Simulation summary

With HSE06 on r²SCAN geometries, we obtain for an In atom (bonded to 6 O; 3.96 Å from the defect) at an O vacancy (charge 0; the missing O was bonded to 2 In and 1 Ga; nearest metals Ga at 1.8 Å, In at 1.8 Å, In at 2.7 Å, Ga at 2.9 Å and Zn at 3.3 Å) in amorphous InGaZnO4 of low density (5.53 g/cm³) (remark: such values missed their lab check, which had only other elements; a learned potential made the glass) a ¹¹⁵In quadrupolar coupling constant C_Q of 158 MHz.